Computed values

Task: estimate the SevenNet-l3i5 (machine-learned potential) result for SnCdMg2Se4 (#69).
Answer: G_Hill 26.49 GPa, Young's modulus E in the Hill approximation 68.43 GPa, max. Γ phonon freq. (computed cell) 232.2 cm⁻¹, relative energy E_rel (reference: Pmm2 ordering) 1.119 meV atom⁻¹, VRH Poisson's ratio 0.291 and polycrystalline P-wave velocity 4.133 km/s

Task: estimate the PET-OMat-S (machine-learned potential) result for InGa6N2As5 (#8).
Answer: G_Hill 38.43 GPa, Young's modulus E in the Hill approximation 97.73 GPa, VRH Poisson's ratio 0.272, Vickers hardness HV from an empirical formula 5.803 GPa, polycrystalline P-wave velocity 4.742 km/s and vt (polycrystal) 2.656 km/s

Q: What does PET-OMAD-S (machine-learned potential) give for Cs2H2SSe (P-1) (P-1 order with 100% unlike pairs)?
A: The G_Hill is 4.77 GPa, the Young's modulus E in the Hill approximation is 12.45 GPa, the max. Γ phonon freq. (computed cell) is 2552 cm⁻¹, the relative energy E_rel (reference: P1 ordering) is -0.696 meV atom⁻¹, the VRH Poisson's ratio is 0.305 and the polycrystalline P-wave velocity is 2.235 km/s.

Q: What does DFT (r2SCAN) give for ULiO3 (#167)?
A: The G_Hill is 60.19 GPa, the Young's modulus E in the Hill approximation is 156.6 GPa, the elastic stiffness coefficient c11 is 210.4 GPa, the elastic stiffness coefficient c12 is 91.84 GPa, the elastic stiffness coefficient c13 is 97.77 GPa and the elastic stiffness coefficient c33 is 185.0 GPa.

Q: What does PET-OMat-S (machine-learned potential) give for MoNbF6 (#225)?
A: The G_Hill is 25.76 GPa, the Young's modulus E in the Hill approximation is 70.02 GPa and the VRH Poisson's ratio is 0.359.

Q: What does SevenNet-0 (machine-learned potential) give for CuNiCoZr (#47)?
A: The G_Hill is 35.33 GPa, the Young's modulus E in the Hill approximation is 97.11 GPa, the VRH Poisson's ratio is 0.374, the polycrystalline P-wave velocity is 4.616 km/s, the vt (polycrystal) is 2.068 km/s and the Debye temperature derived from elastic moduli is 290.3 K.

Task: estimate the MACE-MPA-0 (machine-learned potential) result for Bi3Cd2MnS6 (#12) (remark: not the ground state).
Answer: G_Hill 13.40 GPa, Young's modulus E in the Hill approximation 36.97 GPa, VRH Poisson's ratio 0.379, polycrystalline P-wave velocity 3.410 km/s, vt (polycrystal) 1.504 km/s and Debye temperature derived from elastic moduli 171.3 K

Task: estimate the rigid-ion Morse (force field) result for Sr2SiO4 (#139).
Answer: G_Hill 54.21 GPa, Young's modulus E in the Hill approximation 143.1 GPa, elastic stiffness coefficient c11 162.1 GPa, elastic stiffness coefficient c12 103.5 GPa, elastic stiffness coefficient c13 116.3 GPa and elastic stiffness coefficient c33 210.8 GPa

Task: estimate the SevenNet-l3i5 (machine-learned potential) result for Cu2Mg2Ca3As4 (#164).
Answer: G_Hill 32.59 GPa, Young's modulus E in the Hill approximation 82.34 GPa, elastic stiffness coefficient c11 119.2 GPa, elastic stiffness coefficient c12 45.67 GPa, elastic stiffness coefficient c13 33.46 GPa and elastic stiffness coefficient c33 75.28 GPa

Q: What does PET-OMat-S (machine-learned potential) give for NiPd5 (#12)?
A: The G_Hill is 43.51 GPa, the Young's modulus E in the Hill approximation is 119.7 GPa, the VRH Poisson's ratio is 0.376, the polycrystalline P-wave velocity is 4.425 km/s, the vt (polycrystal) is 1.975 km/s and the Debye temperature derived from elastic moduli is 271.1 K.

Q: What does MACE-MPA-0 (machine-learned potential) give for Pt3CuCo4 (#8)?
A: The G_Hill is 71.06 GPa, the Young's modulus E in the Hill approximation is 191.5 GPa, the VRH Poisson's ratio is 0.347, the polycrystalline P-wave velocity is 4.655 km/s, the vt (polycrystal) is 2.252 km/s and the Debye temperature derived from elastic moduli is 319.6 K.

Q: What does PET-OMat-S (machine-learned potential) give for Ga3AlBAs5 (R3m)?
A: The G_Hill is 41.98 GPa, the Young's modulus E in the Hill approximation is 104.4 GPa, the elastic stiffness coefficient c11 is 123.3 GPa, the elastic stiffness coefficient c12 is 40.42 GPa, the elastic stiffness coefficient c13 is 32.29 GPa and the elastic stiffness coefficient c33 is 154.1 GPa.